[PBEsol] CdHgZn2S4 (P1, no. 1), P1 order with 54% unlike pairs: energy per atom referenced to the Cm-ordered phase with 46% unlike pairs = -21.08 meV per atom
[HSE06] InGaAl2Sb4 (P1, no. 1), P1 order with 50% unlike pairs (remark: doubtful: it includes the strain energy of another functional's geometry): energy per atom referenced to the Cm-ordered phase with 46% unlike pairs = 0.532 meV per atom
[r2SCAN] In2GaAlP4 (P1, no. 1), P1 order with 50% unlike pairs (remark: doubtful: it includes the strain energy of another functional's geometry): energy per atom referenced to the Cm-ordered phase with 46% unlike pairs = -8.983 meV per atom
[r2SCAN] In4NPAs2 (P1, no. 1), Cm order with 54% unlike pairs: energy per atom referenced to the Cm-ordered phase with 46% unlike pairs = -18.96 meV per atom